PBEsol+SOC run on Cs2LiVI6 (P-3m1), +2% uniaxial strain along [0001] finished: magnetic moment = 0.20 μB/atom
r2SCAN+D4 run on antimony oxychloride (P4/nmm), on the lattice of SbOBr finished: strong-absorption onset (α = 10 μm⁻¹) = 3.776 eV, reflectance (589 nm) = 18.63 %, real part of the complex refractive index at 589 nm = 2.519, k at 589 nm = 0.000, real part of the complex refractive index at 193 nm = 1.803, k at 193 nm = 2.172